crystal, case, functional, remark, result
the reaction CH3NH2* → CH3* + NH2* on Si-terminated NbSi2(10-12), -, harmonic transition-state theory on RPBE//rev-vdW-DF2, -, "log10 of the backward rate constant in s⁻¹ (300 °C, per site at unit coverages) -9.1; log10 of the reaction probability per collision from the gas (300 °C) -12.1"
conversion of adsorbed ScI3 and adsorbed AlI2 into adsorbed AlI3 and adsorbed ScI2 on Al/Sc-terminated Al3Sc(111), -, harmonic transition-state theory on r2SCAN+rVV10//rev-vdW-DF2, "the same calculation in rev-vdW-DF2 missed its lab check on barriers; the barrier may be too low, as DFT didn't follow the whole path", "log10 of the backward rate constant in s⁻¹ (300 °C, per site at unit coverages) 13.1"
the reaction Cu(acac)2* + O* → Cu(CH3C(O)CHC(CH2)O)(acac)* + OH* on Cu(111), acac: acetylacetonate, harmonic transition-state theory on r2SCAN+rVV10//rev-vdW-DF2, "the same calculation in rev-vdW-DF2 missed its lab check on barriers; the barrier may be too low, as DFT didn't follow the whole path", "log10 of the backward rate constant in s⁻¹ (300 °C, per site at unit coverages) 4.4"
dissociation of adsorbed CH3Cl into adsorbed CH3 and an adsorbed Cl atom on Si-terminated PtSi(011) (axes b < a < c), -, harmonic transition-state theory on RPBE//rev-vdW-DF2, -, "log10 of the backward rate constant in s⁻¹ (300 °C, per site at unit coverages) -15.2; log10 of the reaction probability per collision from the gas (300 °C) -9.0"
reaction H2* → 2 H* on N-terminated ε-TaN(10-11), -, harmonic transition-state theory on RPBE//rev-vdW-DF2, "it probably has a faster way to split; no saddle, as the path falls straight to the products; a reactant or product has no intact minimum", "log10 of the backward rate constant in s⁻¹ (300 °C, per site at unit coverages) 3.0"
splitting of CoH(PF3)2* into co-products CoH(PF3)* and PF3* on the (0001) face of cobalt, -, harmonic transition-state theory on optB88-vdW//rev-vdW-DF2, the same calculation in rev-vdW-DF2 missed its lab check on barriers; a ligand is bound by another atom than usual; an earlier saddle may be higher; the saddle is mainly another motion than the bond's breaking, "log10 of the backward rate constant in s⁻¹ (300 °C, per site at unit coverages) 7.2"
"dissociation of adsorbed SiC(CH3)(NCH3)2 into adsorbed N,N'-dimethylacetamidinate and Si on Ir(111)", "Me-amd: N,N'-dimethylacetamidinate", harmonic transition-state theory on optB88-vdW//rev-vdW-DF2, the same calculation in rev-vdW-DF2 missed its lab check on barriers; no saddle was found on the path, "log10 of the backward rate constant in s⁻¹ (300 °C, per site at unit coverages) -12.4"
hfac ligand transfer from SiH2OC(CF3)(CHC(CF3)(O))* to the Rh(111) surface to give SiH2*, hfac: hexafluoroacetylacetonate, harmonic transition-state theory on rev-vdW-DF2, "this method missed its lab check on barriers; a bond is so stretched that an adsorbate may be little more than its pieces; only an estimate, as no saddle converged; a reactant or product has no intact minimum", "log10 of the backward rate constant in s⁻¹ (300 °C, per site at unit coverages) 3.2"
the reaction SiHOH* → SiOH* + H* on Ru(10-11), -, harmonic transition-state theory on rev-vdW-DF2, this method missed its lab check on barriers, "log10 of the backward rate constant in s⁻¹ (300 °C, per site at unit coverages) 5.0"
the reaction Mo(N(CH3)2)4(NH)* → Mo(N(CH3)2)4* + NH* on Mo/N-terminated β-Mo2N(001), -, harmonic transition-state theory on r2SCAN+rVV10//rev-vdW-DF2, the same calculation in rev-vdW-DF2 missed its lab check on barriers; may include the slab's own magnetism, "log10 of the backward rate constant in s⁻¹ (300 °C, per site at unit coverages) 2.8"
Si3H8(ads) → SiH3SiH2(ads) + SiH3(ads) on hexagonal MoSi2(10-11) (Si termination), -, harmonic transition-state theory on r2SCAN+rVV10//rev-vdW-DF2, "the same calculation in rev-vdW-DF2 missed its lab check on barriers; a bond is so stretched that an adsorbate may be little more than its pieces; a lower path, on which other bonds change too, may exist; further bonds break past the saddle", "log10 of the backward rate constant in s⁻¹ (300 °C, per site at unit coverages) -10.6"
the reaction Al(CH3)3Cl* → Al(CH3)3* + Cl* on Al/Rh-terminated RhAl(110), -, harmonic transition-state theory on rev-vdW-DF2, this method missed its lab check on barriers, "log10 of the backward rate constant in s⁻¹ (300 °C, per site at unit coverages) 6.5"
the reaction Si2H6* → 2 SiH3* on Si-terminated CoSi2(111), -, harmonic transition-state theory on RPBE//rev-vdW-DF2, -, "log10 of the backward rate constant in s⁻¹ (300 °C, per site at unit coverages) -6.4; log10 of the reaction probability per collision from the gas (300 °C) -14.1"
elementary step AlI2* → AlI* + I* at the Al/Co-terminated (110) surface of CoAl, -, harmonic transition-state theory on RPBE//rev-vdW-DF2, -, "log10 of the backward rate constant in s⁻¹ (300 °C, per site at unit coverages) 9.6"
Al(CH3CH(CH2)CH3)2* + TaCl5* → Al(CH3CH(CH2)CH3)2Cl* + TaCl4* on the Al-terminated Al3Ta(110) surface, -, harmonic transition-state theory on optB88-vdW//rev-vdW-DF2, the same calculation in rev-vdW-DF2 missed its lab check on barriers; a pose with a barely broken bond is lower; the program warned about an electronic state, "log10 of the backward rate constant in s⁻¹ (300 °C, per site at unit coverages) 0.4"
the reaction Si3H8* → SiH3SiH2* + SiH3* on Si-terminated Mo3Si(110), -, harmonic transition-state theory on optB88-vdW//rev-vdW-DF2, the same calculation in rev-vdW-DF2 missed its lab check on barriers; an adsorbate has partly split; an earlier saddle may be higher; it probably has a faster way to split, "log10 of the backward rate constant in s⁻¹ (300 °C, per site at unit coverages) 2.0"
dissociation of adsorbed HCl into Cl* and H* on Mo(110) at a Cl precoverage of 5.3 nm⁻², 1.12 nm² cell, harmonic transition-state theory on optB88-vdW//rev-vdW-DF2, "the same calculation in rev-vdW-DF2 missed its lab check on clean surfaces' barriers; the layer rearranges into a higher form than its reference, and a lower one may exist; the saddle is mainly another motion than the bond's breaking", "log10 of the backward rate constant in s⁻¹ (300 °C, per site at unit coverages) -3.8"
the reaction cyclo[CH(SiI2)CHCHCHCH]* → (Cp)* + SiI2* on Ni-terminated δ-Ni2Si(100) (axes b < a < c), -, harmonic transition-state theory on r2SCAN+rVV10//rev-vdW-DF2, the same calculation in rev-vdW-DF2 missed its lab check on barriers; a bond is so stretched that an adsorbate may be little more than its pieces, "log10 of the backward rate constant in s⁻¹ (300 °C, per site at unit coverages) 0.0"
the reaction TiI4* + Al* → TiI3* + AlI* on Al-terminated γ-TiAl(110), -, harmonic transition-state theory on rev-vdW-DF2, this method missed its lab check on barriers; DFT didn't follow the whole path, "log10 of the backward rate constant in s⁻¹ (300 °C, per site at unit coverages) -7.6"
the reaction Si3H8* + F* → SiH3SiH2SiH2* + HF* on Si-terminated Mo5Si3(110), -, harmonic transition-state theory on optB88-vdW//rev-vdW-DF2, "the same calculation in rev-vdW-DF2 missed its lab check on barriers; a bond is so stretched that an adsorbate may be little more than its pieces; only an estimate, as no saddle converged; a reactant or product has no intact minimum", "log10 of the backward rate constant in s⁻¹ (300 °C, per site at unit coverages) 12.8"
reaction Ti(CH3)Cl3* + Si* → Ti(CH3)Cl2* + SiCl* on Si-terminated C49-TiSi2(021) (axes a < c < b), -, harmonic transition-state theory on r2SCAN+rVV10//rev-vdW-DF2, the same calculation in rev-vdW-DF2 missed its lab check on barriers; the surface itself rearranges, "log10 of the backward rate constant in s⁻¹ (300 °C, per site at unit coverages) -1.5"
reaction CN* → C* + N* on Si-terminated tetragonal WSi2(112), -, harmonic transition-state theory on rev-vdW-DF2, this method missed its lab check on barriers; the surface itself rearranges; a much lower path may exist, "log10 of the backward rate constant in s⁻¹ (300 °C, per site at unit coverages) -7.1"
surface reaction Al(C2H5)3(ads) + TiF4(ads) → Al(C2H5)3F(ads) + TiF3(ads) on Al-terminated Al3Ti(110), -, harmonic transition-state theory on optB88-vdW//rev-vdW-DF2, "the same calculation in rev-vdW-DF2 missed its lab check on barriers; only an estimate, as no saddle converged; a reactant or product has no intact minimum", "log10 of the backward rate constant in s⁻¹ (300 °C, per site at unit coverages) 7.2"
reaction Ru(CH3C(O)CC(CH3)O)(acac)(CO)2* → Ru(acac)(CO)2* + CH3C(O)CC(CH3)O* on Al-terminated RuAl(100), acac: acetylacetonate, harmonic transition-state theory on r2SCAN+rVV10//rev-vdW-DF2, "the same calculation in rev-vdW-DF2 missed its lab check on barriers; the barrier may be too low, as DFT didn't follow the whole path", "log10 of the backward rate constant in s⁻¹ (300 °C, per site at unit coverages) -2.1"